Relaxed structures from a DFT study of an As vacancy near the interface of HfO2 on In-terminated InAs(001)

They can include metastable forms and reference structures, such as a clean host or a free molecule. Learned potentials proposed many of the starting structures, and made any amorphous part.

A periodic cell (As79H4Hf84In96O190, charge +1), relaxed in HSE06:
453
Lattice="12.2171 12.2171 0 -12.2171 12.2171 0 -0.5656 0.4822 28.2393" pbc="T T T"
O -11.332 12.978 0.048
O 0.879 12.975 0.045
In -0.172 2.783 0.244
In -0.188 14.991 0.245
In 5.899 15.512 0.211
In -6.303 15.578 0.257
In -3.6 6.905 0.408
In -3.621 19.13 0.426
In -2.917 11.902 0.455
In 9.308 11.902 0.457
In -9.334 12.378 0.709
In 2.864 12.361 0.723
In 2.743 6.554 0.785
In 2.714 18.768 0.785
As -1.563 7.973 1.63
As 1.215 4.646 1.742
As -4.863 4.938 1.713
As 1.183 16.867 1.743
As -1.596 20.214 1.663
As -4.854 10.795 1.793
As 7.359 10.808 1.791
As -4.873 17.214 1.808
As -7.709 8.035 1.873
As 4.516 8.06 1.887
As 10.384 13.845 1.855
As -7.634 13.932 1.929
As -1.859 13.853 1.852
As 4.558 13.927 1.932
As 1.325 10.733 2.05
As 1.345 22.946 2.028
In -3.349 3.345 3.222
In -0.311 6.246 3.22
In -0.347 18.463 3.224
In 2.919 3.271 3.263
In -3.201 9.29 3.265
In 8.948 9.279 3.296
In -3.372 15.535 3.273
In 2.871 15.468 3.263
In -6.34 6.353 3.381
In -6.237 12.344 3.427
In 5.932 12.314 3.419
In -0.241 12.364 3.366
In 12.038 12.379 3.351
In 5.894 6.48 3.494
In 2.897 9.299 3.536
In 2.9 21.509 3.521
As 1.377 1.727 4.819
As -1.771 4.735 4.828
As 1.3 13.962 4.804
As 7.392 14.008 4.826
As -1.817 16.991 4.847
As 4.332 17.007 4.849
As 1.265 19.909 4.842
As 4.359 4.819 4.87
As 1.27 7.697 4.85
As -4.735 7.821 4.863
As -1.778 10.845 4.879
As 10.473 10.82 4.865
As -4.764 13.95 4.894
As -7.778 10.858 4.971
As 4.413 10.879 5.01
As 7.397 8.049 5.072
In 9.24 12.721 6.097
In -0.134 3.27 6.332
In -0.23 15.458 6.342
In -3.268 6.263 6.383
In 2.837 6.297 6.425
In -6.244 9.317 6.443
In -0.208 9.302 6.353
In -9.342 12.427 6.382
In -3.258 12.387 6.412
In 2.794 12.451 6.355
In -6.338 15.47 6.372
In 5.831 15.475 6.402
In -3.34 18.526 6.372
In 2.806 18.473 6.419
In -0.151 21.532 6.373
In 5.985 9.719 6.805
As -1.631 1.717 7.933
As -1.733 7.777 7.901
As 4.404 7.847 7.915
As -10.804 10.8 7.88
As 1.363 10.799 7.872
As -1.69 13.895 7.897
As 4.366 13.878 7.908
As -7.861 13.958 7.928
As 1.304 16.931 7.944
As -4.819 16.988 7.916
As 7.397 16.977 7.902
As -1.676 19.954 7.879
As 4.392 19.988 7.903
As 1.302 4.784 7.966
As -4.735 10.839 7.982
In 5.94 11.983 8.993
In 5.847 6.272 9.437
In -0.19 12.286 9.377
In -6.343 12.377 9.4
In 8.93 15.423 9.371
In -3.227 15.456 9.353
In -0.139 24.488 9.377
In 2.824 3.243 9.472
In -0.258 6.293 9.496
In -9.302 9.282 9.469
In -3.221 9.252 9.498
In 2.841 9.264 9.485
In 2.85 15.403 9.46
In -0.16 18.475 9.511
In 5.879 18.483 9.468
In -2.902 21.123 9.825
As 7.375 13.702 10.592
As -4.764 13.929 10.818
As 4.456 10.782 10.903
As 1.282 13.848 10.904
As -10.944 13.872 10.915
As -1.84 4.758 10.959
As 4.296 4.828 11.017
As -4.805 7.755 11.033
As -1.577 10.695 10.979
As -7.78 10.805 10.976
As -1.796 16.999 10.97
As 4.317 16.995 10.992
As -1.521 22.944 11.043
As 1.285 7.805 11.053
As -4.838 19.924 11.087
As 1.359 20.031 11.051
In 8.882 12.249 12.169
In -3.266 12.259 12.188
In 5.988 15.36 12.193
In 2.858 12.311 12.342
In -6.239 15.508 12.315
In -0.304 3.184 12.383
In -9.386 12.338 12.38
In -0.272 15.389 12.377
In -3.315 6.243 12.613
In 2.772 6.333 12.643
In -6.254 9.321 12.602
In 5.936 9.362 12.608
In 2.824 18.518 12.642
In -3.283 18.43 12.66
In -0.045 9.334 12.767
In 0.034 21.526 12.811
As 4.501 13.841 13.662
As -7.731 13.884 13.674
As -1.98 13.897 13.73
As 10.205 13.88 13.703
As -4.505 10.798 13.928
As 7.735 10.759 13.942
As 1.229 4.588 14.011
As 1.26 16.79 14.004
As 7.309 16.81 14.038
As -4.892 16.876 14.144
As -1.668 7.646 14.172
As -7.904 7.925 14.182
As 4.287 7.945 14.172
As -10.698 11.048 14.248
As 1.516 11.028 14.208
As -1.622 19.851 14.181
In 6.016 12.329 15.122
In -6.225 12.351 15.124
In -9.138 15.386 15.229
In 3.102 15.358 15.214
In -0.42 0.418 15.3
In -0.38 12.633 15.299
In -0.704 5.541 15.512
In -3.674 14.928 15.499
In 8.533 14.932 15.485
In -0.665 17.734 15.515
In 5.606 18.245 15.459
In -6.631 18.307 15.491
In -2.814 9.464 15.688
In -2.77 21.616 15.75
In 3.232 9.719 15.948
In -8.973 9.704 15.951
O -1.14 10.794 16.029
O 3.921 17.095 16.048
O -1.138 23.003 16.035
O -2.135 4.124 16.106
O 3.912 4.905 16.057
O -2.118 16.343 16.111
O -7.075 10.815 16.224
O 5.143 10.811 16.225
O -5.533 13.903 16.436
O 6.681 13.895 16.431
O -9.52 13.942 16.595
O 2.705 13.928 16.59
O -0.162 1.963 16.784
O -0.151 14.187 16.787
H -3.993 9.318 16.933
H 8.184 9.309 16.911
O -2.803 13.931 17.19
O 9.408 13.929 17.18
O 1.574 9.274 17.308
O 1.576 21.483 17.309
O 5.626 6.33 17.634
O -3.774 6.542 17.649
O -1.307 8.353 17.583
O 5.638 18.526 17.61
O -1.329 20.578 17.564
O -0.435 5.371 17.68
Hf -0.271 10.112 17.735
O -0.426 17.593 17.682
O -3.778 18.764 17.654
Hf -0.258 22.338 17.741
Hf -1.512 3.226 17.819
O -8.085 9.054 17.81
O 4.127 9.056 17.808
Hf -1.503 15.44 17.824
Hf -10.771 13.907 18.025
Hf 1.455 13.908 18.023
Hf 3.867 5.298 18.068
Hf 3.873 17.511 18.056
Hf -6.537 10.368 18.182
Hf 5.675 10.366 18.183
O -11.428 11.939 18.3
O 0.791 11.945 18.305
Hf -6.373 14.039 18.272
Hf 5.845 14.032 18.268
O -7.518 15.585 18.305
O 4.703 15.582 18.304
O 2.282 3.928 18.55
Hf -1.974 6.725 18.503
O -4.683 11.397 18.523
O 7.533 11.397 18.521
O -7.302 12.294 18.494
O 4.912 12.291 18.494
O 2.285 16.145 18.543
Hf -1.976 18.938 18.5
O -2.1 10.899 18.605
O 10.115 10.896 18.601
O 2.295 6.546 18.688
O 2.301 18.762 18.682
Hf -3.139 12.716 18.801
Hf 9.076 12.716 18.794
Hf -5.134 6.809 18.976
O -5.307 8.885 18.988
O 6.912 8.89 18.991
Hf -5.133 19.032 18.991
O -2.472 4.587 19.136
Hf 2.577 8.686 19.084
O -2.47 16.809 19.134
Hf 2.581 20.899 19.086
O 0.108 3.09 19.19
O 0.113 15.31 19.196
O -4.659 14.252 19.262
O 7.558 14.251 19.257
Hf 0.772 5.165 19.434
Hf 0.779 17.382 19.433
O -2.186 14.344 19.64
O 10.031 14.34 19.637
O 0.465 9.615 19.673
Hf -3.579 9.965 19.721
Hf 8.637 9.968 19.723
O -9.613 13.525 19.671
O 2.612 13.533 19.672
O 0.465 21.832 19.675
O -9.317 10.599 19.758
O 2.899 10.6 19.758
O -3.2 7.784 19.86
O -3.197 20.002 19.86
O 4.356 5.132 20.041
O -0.463 6.858 19.975
O 4.361 17.354 20.031
O -0.462 19.08 19.968
O -4.973 5.089 20.077
O -4.974 17.306 20.081
O -7.886 7.93 20.19
O 4.33 7.93 20.191
O -6.878 10.467 20.241
O 5.337 10.466 20.244
Hf -8.735 15.446 20.221
Hf 3.49 15.447 20.215
Hf -3.75 15.728 20.314
Hf 8.466 15.725 20.314
Hf -10.998 11.496 20.41
Hf 1.214 11.495 20.404
O -7.163 14.117 20.418
O 5.06 14.116 20.416
Hf -7.981 12.138 20.457
Hf 4.234 12.138 20.458
O -0.483 12.531 20.593
O 11.735 12.529 20.586
O -3.21 11.85 20.73
O 9.007 11.851 20.728
O 2.139 4.909 20.983
O 2.145 17.121 20.98
Hf -0.685 2.381 21.102
O 1.832 7.862 21.102
Hf -0.686 14.599 21.107
O 1.832 20.073 21.099
O -2.002 9.537 21.235
O -2 21.756 21.236
Hf -0.065 8.421 21.267
Hf -0.064 20.635 21.266
O -0.293 4.538 21.39
Hf 3.457 6.519 21.412
O -0.293 16.761 21.392
Hf 3.462 18.733 21.41
O -5.343 7.316 21.481
Hf -6.605 8.916 21.502
Hf 5.609 8.916 21.503
O -5.341 19.535 21.473
O -4.55 9.775 21.696
O 7.668 9.776 21.697
O 1.214 2.527 21.841
O -9.577 12.181 21.82
O 2.635 12.182 21.818
O 1.207 14.744 21.847
O -6.425 12.358 21.914
O 5.792 12.357 21.912
O -2.497 3.247 21.979
O -3.34 5.867 22.049
Hf -3.349 7.966 22.013
O -5.25 15.518 22.025
O -2.501 15.47 21.98
O 6.968 15.517 22.02
Hf -3.348 20.184 22.014
Hf -1.655 11.517 22.087
Hf 10.563 11.517 22.084
O -3.342 18.087 22.051
O 0.386 10.449 22.171
O 0.39 22.667 22.17
Hf -5.316 5.318 22.327
O -8.493 15.127 22.265
O 3.723 15.123 22.259
Hf -5.316 17.535 22.331
O -7.22 17.842 22.513
O 4.994 17.832 22.513
Hf -6.71 14.19 22.598
Hf 5.507 14.19 22.593
O -1.054 1.175 22.704
O -1.363 7.459 22.655
O -1.066 13.396 22.707
O -1.363 19.677 22.655
Hf -1.658 5.103 22.807
O -7.994 8.061 22.78
O 4.222 8.065 22.783
Hf -1.662 17.32 22.81
Hf 1.416 4.469 22.876
Hf 1.413 16.686 22.873
O -6.64 10.108 23.236
O 5.578 10.111 23.236
Hf -5.082 11.42 23.179
Hf 7.138 11.419 23.173
Hf -9.896 13.68 23.221
Hf 2.318 13.678 23.22
O 2.725 5.893 23.302
O 2.723 18.11 23.299
O -3.198 12.255 23.41
O 9.023 12.257 23.41
O 0.082 5.632 23.825
O 0.078 17.846 23.827
O -3.616 8.075 23.976
Hf -2.405 14.169 23.986
Hf 9.826 14.169 23.982
O -3.617 20.295 23.977
O -1.143 3.523 24.13
O -1.384 10.634 24.057
O -8.137 13.282 24.097
O -5.518 13.3 24.093
O 4.08 13.284 24.096
O 6.697 13.295 24.088
O -1.155 15.741 24.134
O -1.383 22.851 24.055
O 1.886 3.171 24.322
O -5.345 5.353 24.341
O 1.884 15.39 24.318
O -5.35 17.578 24.345
Hf 4.514 6.169 24.42
Hf 0.712 10.607 24.384
O -11.197 12.654 24.36
O 1.012 12.654 24.355
Hf 4.51 18.379 24.42
Hf 0.713 22.824 24.384
Hf -7.963 9.259 24.56
Hf 4.254 9.268 24.562
O -2.386 5.752 24.682
O 0.376 8.603 24.714
O -9.482 10.588 24.713
O 2.734 10.594 24.714
O -2.392 17.974 24.684
O 0.375 20.821 24.712
Hf -1.632 7.845 24.806
Hf -1.633 20.063 24.804
O 8.382 15.247 24.902
O -3.844 15.255 24.91
O -4.475 10.547 24.977
O 7.745 10.549 24.975
O -6.468 7.825 25.064
O 5.751 7.834 25.068
O 3.181 7.664 25.267
O 3.177 19.875 25.266
O -8.086 16.777 25.406
O 4.125 16.776 25.414
O -1.593 13.172 25.524
O 10.63 13.172 25.525
Hf -0.631 4.825 25.71
Hf -4.746 8.587 25.722
Hf 7.473 8.591 25.728
Hf -2.617 11.211 25.668
Hf 9.602 11.212 25.663
Hf -0.639 17.042 25.712
Hf -3.961 4.885 25.879
Hf -3.965 17.108 25.889
O -2.531 9.141 26.045
Hf -8.317 12.251 25.995
Hf 3.901 12.265 25.998
Hf 7.001 14.048 25.957
Hf -5.224 14.057 25.97
O -2.529 21.36 26.046
Hf 1.341 7.391 26.118
O -7.195 10.434 26.064
O 5.023 10.447 26.064
Hf 1.336 19.606 26.117
O 1.375 5.359 26.185
O -0.686 6.832 26.245
O 1.367 17.576 26.184
O -0.69 19.051 26.244
Hf 2.548 3.693 26.288
O 0.222 11.13 26.333
Hf -11.879 13.241 26.296
Hf 0.333 13.239 26.294
Hf 2.534 15.907 26.285
O 0.223 23.349 26.332
O -9.792 13.673 26.511
O 2.418 13.674 26.499
O 0.268 3.144 26.575
O -4.129 6.765 26.624
O 0.26 15.36 26.575
O -4.136 18.986 26.641
O -4.001 12.723 26.661
O 8.219 12.719 26.665
O -6.937 13.454 26.678
O 5.278 13.478 26.682
O -2.177 4.354 26.969
O -5.319 15.878 26.999
O 6.903 15.865 26.975
O -2.186 16.576 26.97
H 2.886 6.737 27.439
H 2.863 18.948 27.44
O -5.304 8.909 27.664
O 6.908 8.921 27.667
O -2.131 11.183 27.683
O 10.086 11.182 27.682
O 0.995 8.466 27.768
O 0.976 20.682 27.767
O -8.712 11.506 27.869
O 3.505 11.515 27.87
O -8.81 16.304 27.977
O 3.388 16.287 27.979
In -7.04 10.123 28.22
In -0.389 10.053 28.201
In 5.172 10.131 28.219
In -0.395 22.273 28.194

A periodic cell (As79H4Hf84In96O190, net moment 1 μB), relaxed in HSE06:
453
Lattice="12.2171 12.2171 0 -12.2171 12.2171 0 -0.5656 0.4822 28.2393" pbc="T T T"
O -11.306 12.963 0.045
O 0.888 12.973 0.045
In -0.182 14.993 0.249
In 5.901 15.528 0.228
In -0.153 2.762 0.264
In -6.307 15.558 0.26
In -3.611 6.9 0.412
In -3.621 19.133 0.435
In -2.919 11.901 0.457
In 9.3 11.892 0.466
In 2.865 12.351 0.742
In 2.741 6.545 0.784
In -9.358 12.332 0.773
In 2.71 18.771 0.787
As -1.567 7.967 1.625
As 1.214 4.64 1.748
As -4.849 4.931 1.728
As 1.181 16.869 1.746
As -1.6 20.221 1.675
As -4.856 10.793 1.794
As 7.359 10.805 1.812
As -4.871 17.197 1.8
As -7.717 8.044 1.874
As 4.518 8.047 1.882
As -1.852 13.847 1.853
As 10.38 13.837 1.857
As -7.643 13.916 1.934
As 4.559 13.928 1.931
As 1.32 10.72 2.051
As 1.281 22.943 2.085
In -0.32 6.239 3.224
In -0.346 18.47 3.23
In 2.906 3.249 3.273
In -3.199 9.286 3.266
In 8.99 9.315 3.342
In -3.368 15.528 3.276
In 2.878 15.473 3.263
In 8.859 15.521 3.264
In -6.338 6.359 3.372
In -6.241 12.337 3.436
In -0.233 12.361 3.372
In 5.967 12.364 3.442
In 11.945 12.364 3.443
In 5.89 6.453 3.483
In 2.9 9.288 3.532
In 2.884 21.506 3.528
As 1.36 1.714 4.826
As -1.773 4.732 4.829
As 1.273 7.686 4.846
As 1.316 13.954 4.805
As -1.811 16.983 4.848
As 4.328 17.025 4.842
As 4.351 4.801 4.868
As -4.732 7.818 4.866
As -1.772 10.84 4.88
As -4.761 13.943 4.896
As 7.458 13.963 4.888
As 1.251 19.914 4.857
As 7.405 8.01 5.045
As -7.788 10.855 4.977
As 4.417 10.885 4.978
As 10.343 10.905 4.989
In -0.183 3.223 6.338
In -0.219 15.451 6.338
In 5.849 15.461 6.34
In -0.209 21.566 6.329
In -3.273 6.248 6.391
In 2.805 6.253 6.429
In -6.247 9.312 6.44
In -0.199 9.293 6.353
In -9.364 12.414 6.393
In -3.254 12.38 6.414
In 2.816 12.444 6.36
In -6.346 15.456 6.371
In -3.338 18.512 6.38
In 2.802 18.477 6.421
In 8.771 12.398 6.609
In 5.925 9.609 6.741
As -1.672 1.684 7.895
As -1.729 7.773 7.899
As 4.368 7.79 7.923
As 1.377 10.791 7.868
As -7.869 13.949 7.929
As -1.681 13.887 7.895
As 4.413 13.87 7.884
As 1.322 16.912 7.946
As -4.819 16.969 7.915
As 7.402 16.95 7.899
As -1.666 19.943 7.872
As 4.393 19.987 7.906
As 1.378 23.012 7.88
As 1.273 4.752 7.963
As -4.734 10.834 7.982
In 6.12 11.984 8.818
In 5.856 6.258 9.44
In -0.173 12.281 9.372
In -6.344 12.373 9.398
In -3.22 15.446 9.352
In 2.886 15.377 9.447
In 8.983 15.415 9.368
In -0.159 24.535 9.358
In 2.819 3.244 9.471
In -0.239 6.301 9.495
In -3.214 9.248 9.495
In -9.316 9.289 9.452
In 2.88 9.286 9.492
In -0.15 18.463 9.501
In 5.894 18.469 9.451
In -2.88 21.122 9.819
As 7.386 13.721 10.581
As 4.547 10.829 10.821
As -4.761 13.922 10.818
As 1.306 13.837 10.899
As -10.937 13.872 10.922
As -1.826 4.779 10.965
As 4.3 4.822 11.021
As -4.803 7.752 11.027
As 1.309 7.82 11.048
As -1.567 10.693 10.975
As -7.784 10.801 10.971
As -1.786 16.989 10.967
As 4.328 16.992 10.986
As 1.362 20.027 11.044
As -1.509 22.953 11.035
As -4.826 19.923 11.077
In 8.892 12.264 12.148
In -3.256 12.256 12.184
In 6.004 15.36 12.186
In 2.909 12.287 12.304
In -6.236 15.502 12.316
In -0.296 3.192 12.379
In -9.382 12.337 12.379
In -0.255 15.379 12.367
In -3.308 6.25 12.613
In 2.781 6.337 12.642
In -6.255 9.316 12.591
In 5.929 9.371 12.57
In 2.831 18.515 12.629
In -3.273 18.429 12.652
In -0.031 9.333 12.762
In 0.033 21.526 12.798
As 4.506 13.846 13.655
As -7.727 13.88 13.678
As -1.968 13.895 13.727
As 10.213 13.883 13.7
As -4.504 10.796 13.921
As 7.726 10.775 13.916
As 1.236 4.594 14.013
As 1.262 16.793 14
As 7.315 16.815 14.039
As -4.886 16.875 14.14
As -1.66 7.653 14.173
As -7.902 7.923 14.178
As 4.301 7.952 14.165
As -10.694 11.044 14.246
As 1.541 11.031 14.189
As -1.622 19.857 14.181
In -6.219 12.349 15.125
In 6.016 12.336 15.119
In -9.135 15.388 15.228
In 3.102 15.358 15.207
In -0.412 0.418 15.295
In -0.359 12.633 15.288
In -0.698 5.546 15.51
In -3.665 14.929 15.493
In 8.54 14.936 15.479
In -0.664 17.739 15.513
In 5.608 18.244 15.456
In -6.625 18.309 15.487
In -2.811 9.475 15.677
In -2.8 21.661 15.692
In -8.971 9.703 15.947
In 3.237 9.72 15.942
O -1.127 10.799 16.025
O 3.923 17.093 16.048
O -1.144 23.007 16.031
O -2.13 4.128 16.106
O 3.919 4.906 16.055
O -2.112 16.343 16.11
O -7.07 10.813 16.225
O 5.152 10.813 16.225
O -5.529 13.9 16.438
O 6.683 13.896 16.433
O -9.52 13.943 16.595
O 2.707 13.931 16.589
O -0.162 1.963 16.783
O -0.147 14.186 16.787
H -3.974 9.332 16.936
H 8.215 9.307 16.914
O -2.802 13.934 17.189
O 9.408 13.933 17.18
O 1.578 9.278 17.306
O 1.576 21.484 17.308
O 5.628 6.333 17.634
O -3.772 6.544 17.649
O -1.301 8.355 17.587
O 5.638 18.527 17.61
O -1.311 20.57 17.577
O -0.433 5.375 17.68
Hf -0.267 10.115 17.733
O -0.423 17.591 17.682
O -3.776 18.76 17.656
Hf -0.266 22.329 17.734
Hf -1.51 3.228 17.817
O -8.086 9.055 17.809
O 4.128 9.059 17.805
Hf -1.5 15.44 17.822
Hf -10.772 13.905 18.023
Hf 1.459 13.91 18.023
Hf 3.87 5.3 18.066
Hf 3.874 17.511 18.055
Hf -6.538 10.369 18.182
Hf 5.677 10.368 18.182
O -11.427 11.94 18.302
O 0.795 11.947 18.307
Hf -6.372 14.039 18.271
Hf 5.847 14.033 18.268
O -7.515 15.586 18.304
O 4.706 15.582 18.306
O 2.284 3.932 18.547
Hf -1.972 6.728 18.502
O -4.683 11.398 18.524
O 7.535 11.4 18.52
O -7.302 12.294 18.494
O 4.913 12.292 18.495
O 2.287 16.144 18.543
Hf -1.973 18.94 18.5
O -2.098 10.903 18.601
O 10.117 10.898 18.601
O 2.297 6.549 18.686
O 2.302 18.762 18.681
Hf -3.138 12.717 18.799
Hf 9.079 12.718 18.792
Hf -5.133 6.81 18.975
O -5.305 8.887 18.985
O 6.915 8.891 18.987
Hf -5.13 19.032 18.991
O -2.471 4.588 19.134
Hf 2.579 8.688 19.081
O -2.468 16.806 19.134
Hf 2.579 20.901 19.083
O 0.11 3.092 19.189
O 0.115 15.31 19.197
O -4.658 14.253 19.262
O 7.56 14.251 19.258
Hf 0.774 5.166 19.432
Hf 0.779 17.382 19.432
O -2.185 2.125 19.636
O -2.183 14.342 19.64
O 0.468 9.616 19.672
Hf -3.577 9.966 19.718
Hf 8.639 9.969 19.72
O -9.609 13.53 19.669
O 2.616 13.536 19.672
O 0.465 21.831 19.672
O -9.317 10.6 19.756
O 2.902 10.601 19.759
O -3.199 7.786 19.859
O -3.196 20.002 19.861
O 4.358 5.135 20.039
O -0.461 6.86 19.974
O 4.361 17.356 20.029
O -0.461 19.076 19.972
O -4.972 5.091 20.075
O -4.972 17.306 20.08
O -7.886 7.932 20.19
O 4.331 7.933 20.191
O -6.879 10.467 20.242
O 5.34 10.467 20.244
Hf -8.734 15.447 20.218
Hf 3.493 15.448 20.215
Hf -3.748 15.728 20.313
Hf 8.467 15.728 20.313
Hf -11.002 11.495 20.406
Hf 1.215 11.495 20.405
O -7.162 14.118 20.418
O 5.062 14.117 20.419
Hf -7.983 12.139 20.457
Hf 4.236 12.139 20.459
O -0.48 12.531 20.595
O 11.736 12.531 20.587
O -3.207 11.851 20.728
O 9.009 11.852 20.725
O 2.141 4.91 20.98
O 2.146 17.121 20.979
Hf -0.685 2.383 21.102
O 1.832 7.862 21.101
Hf -0.686 14.6 21.107
O 1.832 20.076 21.097
O -2.001 9.539 21.233
O -2 21.757 21.235
Hf -0.064 8.422 21.266
Hf -0.065 20.637 21.265
O -0.293 4.541 21.389
Hf 3.459 6.521 21.411
O -0.292 16.76 21.393
Hf 3.461 18.735 21.408
O -5.343 7.319 21.48
Hf -6.606 8.917 21.503
Hf 5.61 8.918 21.504
O -5.342 19.535 21.472
O -4.55 9.778 21.694
O 7.668 9.777 21.697
O 1.212 2.528 21.841
O -9.58 12.184 21.817
O 2.637 12.183 21.817
O 1.208 14.744 21.847
O -6.424 12.358 21.913
O 5.792 12.357 21.915
O -2.498 3.252 21.977
O -3.341 5.869 22.047
Hf -3.349 7.968 22.012
O -5.251 15.519 22.025
O -2.5 15.472 21.979
O 6.967 15.519 22.021
Hf -3.349 20.186 22.014
Hf -1.654 11.518 22.087
Hf 10.562 11.518 22.085
O -3.342 18.089 22.051
O 0.386 10.447 22.17
O 0.387 22.666 22.168
Hf -5.316 5.319 22.329
O -8.494 15.128 22.262
O 3.724 15.125 22.26
Hf -5.315 17.535 22.332
O -7.22 17.841 22.512
O 4.993 17.835 22.508
Hf -6.712 14.19 22.597
Hf 5.507 14.19 22.596
O -1.061 1.179 22.702
O -1.364 7.461 22.654
O -1.068 13.398 22.707
O -1.364 19.679 22.654
Hf -1.661 5.103 22.808
O -7.994 8.062 22.781
O 4.223 8.064 22.784
Hf -1.662 17.32 22.811
Hf 1.413 4.472 22.873
Hf 1.414 16.688 22.872
O -6.641 10.11 23.238
O 5.577 10.11 23.239
Hf -5.083 11.421 23.18
Hf 7.136 11.42 23.18
Hf -9.898 13.682 23.223
Hf 2.318 13.679 23.223
O 2.723 5.896 23.299
O 2.722 18.113 23.296
O -3.199 12.256 23.41
O 9.021 12.258 23.407
O 0.078 5.631 23.826
O 0.077 17.846 23.826
O -3.617 8.078 23.974
Hf -2.403 14.169 23.99
Hf 9.824 14.167 23.987
O -3.619 20.295 23.977
O -1.147 3.523 24.131
O -1.384 10.636 24.056
O -8.135 13.281 24.09
O -5.518 13.301 24.092
O 4.08 13.284 24.094
O 6.696 13.295 24.091
O -1.155 15.741 24.134
O -1.386 22.85 24.055
O 1.88 3.176 24.316
O -5.353 5.358 24.339
O -11.209 12.651 24.348
O 1.882 15.391 24.316
O -5.349 17.578 24.345
Hf 4.513 6.169 24.419
Hf 0.711 10.606 24.387
O 1.009 12.652 24.352
Hf 4.512 18.382 24.416
Hf 0.71 22.823 24.385
Hf -7.966 9.264 24.563
Hf 4.255 9.266 24.566
O -2.39 5.754 24.678
O 0.374 8.602 24.714
O -9.485 10.591 24.71
O 2.734 10.592 24.713
O -2.392 17.974 24.684
O 0.374 20.819 24.712
Hf -1.634 7.842 24.805
Hf -1.634 20.063 24.805
O 8.377 15.248 24.898
O -3.843 15.255 24.909
O -4.476 10.548 24.978
O 7.745 10.549 24.979
O -6.469 7.83 25.065
O 5.751 7.832 25.07
O 3.178 7.662 25.265
O 3.176 19.878 25.265
O -8.09 16.776 25.401
O 4.123 16.778 25.404
O -1.59 13.172 25.526
O 10.631 13.17 25.525
Hf -0.64 4.822 25.715
Hf -4.746 8.586 25.726
Hf 7.473 8.589 25.733
Hf -2.617 11.211 25.668
Hf 9.603 11.212 25.671
Hf -0.638 17.042 25.712
Hf -3.963 4.883 25.885
Hf -3.965 17.108 25.892
O -2.53 9.141 26.043
Hf -8.324 12.262 26.003
Hf 3.899 12.262 26.001
Hf 7 14.049 25.962
Hf -5.224 14.057 25.968
O -2.532 21.358 26.046
Hf 1.338 7.386 26.118
O -7.205 10.437 26.073
O 5.021 10.444 26.068
Hf 1.336 19.608 26.119
O 1.368 5.354 26.187
O -0.69 6.83 26.245
O 1.367 17.576 26.182
O -0.69 19.05 26.244
Hf 2.546 3.69 26.285
O 0.222 11.129 26.333
Hf -11.87 13.24 26.293
Hf 0.338 13.239 26.297
Hf 2.537 15.908 26.284
O 0.223 23.347 26.332
O -9.794 13.686 26.466
O 2.419 13.678 26.486
O 0.256 3.139 26.582
O -4.131 6.766 26.623
O 0.259 15.36 26.576
O -4.136 18.985 26.646
O -4.001 12.725 26.66
O 8.221 12.719 26.666
O -6.938 13.458 26.681
O 5.28 13.468 26.681
O -2.191 4.357 26.962
O -5.319 15.875 26.997
O 6.899 15.866 26.975
O -2.187 16.575 26.968
H 2.881 6.729 27.434
H 2.859 18.951 27.441
O -5.308 8.91 27.663
O 6.909 8.92 27.668
O -2.134 11.183 27.681
O 10.086 11.18 27.684
O 0.992 8.459 27.767
O 0.975 20.686 27.766
O -8.733 11.516 27.872
O 3.502 11.516 27.87
O -8.81 16.295 27.973
O 3.394 16.297 27.971
In -0.396 10.045 28.202
In -7.049 10.123 28.224
In 5.179 10.14 28.232
In -0.394 22.276 28.211
